| formula | space group | case | method | remark | result |
|---|---|---|---|---|---|
| bixbyite In2O3 | - | O self-interstitial complexed with H in an interstitial position (O_i–H_i), charge 0, spin 1/2, about C1 symmetry, nucleus: In with 6 O at 2.13 to 2.26 Å, 2.5 Å from the atom with the most spin | r2SCAN on HSE06 geometries | this charge is never the stable one | quadrupole coupling eQVzz/h of ¹¹⁵In 155 MHz; net spin on the atom (in its Voronoi cell) -0.004 electrons |
| monoclinic InGaZnO4 | No. 10 | vanadium substitutional on Ga, Ga and Zn ordered in rows, charge +1, spin 1/2, about Cs symmetry, nucleus: In with 6 O at 2.14 to 2.22 Å, 3.63 Å from the atom with the most spin, mean of 2 alike | DD-PBE0 on HSE06 geometries | the sign means little, as η is near 1 | quadrupole coupling eQVzz/h of ¹¹⁵In 149 MHz |